## a shorted capacitor of wurtzite Al0.67Sc0.33N (0001) on Ti-ended TiN(111) and under Ru(0001), 8 cation planes thick, ordered alloy with zigzag chains of the rarer cation, rock-salt TiN and hcp Ru strained to fit the film, abrupt single-domain model, polarized toward the top interface, at the interface that the polarization points toward
r2SCAN+rVV10 results
remark: not checked against measurements; the bottom electrode is strained by up to 5.6%
Sc(film)–Ru(electrode) contacts per unit interface area: 18.1 per nm²
minimum d(Sc–Ru) across the interface (film Sc, electrode Ru): 2.58 Å
mean interfacial bond length between film Sc and electrode Ru: 3.41 Å
Al(film)–Ru(electrode) contacts per unit interface area: 21.7 per nm²
minimum d(Al–Ru) across the interface (film Al, electrode Ru): 2.71 Å
mean interfacial bond length between film Al and electrode Ru: 2.85 Å